Simulation summary

compound & system & method & remark & initial-state part of the C 1s shift (relative to C bonded to 3 H and N in gaseous SiMe2(NMe2)2, after adding the adsorbate-free surface's work function) [eV] \\
\hline
Ru(0001) surface with a 1/4 ML p(2×2) oxygen adlayer in hcp hollow sites & C atom (bonded to 3 H and N; C-N 1.45 Å; one of 2 alike) of intact adsorbed SiMe2(NMe2)2, coverage 0.99 per nm² & r2SCAN ΔSCF on r2SCAN+rVV10 geometries & not checked against measurements & 1.56 \\